With r2SCAN, we obtain for a (110)-oriented surface of Ba2CaSeO6 in Fm-3m, #225 (8.7 Å thick) an IP of 5.2 eV.
Calculations on a (010)-oriented surface of ordered Mg0.25Cd0.75S0.25Se0.75 in Cm, #8 (10.6 Å thick) with TASK yield an IP of 6.2 eV.
Calculations on a (100)-oriented surface of ordered GaAs0.4Sb0.6 in I-4m2, #119 (4.2 Å thick) with r2SCAN yield an IP of 4.9 eV.
With HSE06, we obtain for a (010)-oriented surface of FeAsSe in P21/c, #14 (11.6 Å thick) an IP of 4.8 eV.
With HSE06, we obtain for a (010)-oriented surface of strontium calcium sulfide (SrCa5S6) in C2/m, #12 (18.1 Å thick) an IP of 5.1 eV.
With r2SCAN, we obtain for a (110)-oriented surface of rubidium calcium bromide (Rb2CaBr4) in C2/m, #12 (8.2 Å thick) an IP of 6.5 eV.
With HSE06+D3(BJ), we obtain for a two-dimensional structure of Hf2Pt3S7Se3 in Cm, #8 (2 layers thick) (remark: doubtful) an IP of 5.9 eV.
With HLE16, we obtain for a (111)-oriented surface of scandium chromium hydride (Sc2CrH6) in Fm-3m, #225 (11.2 Å thick) an IP of 3.8 eV.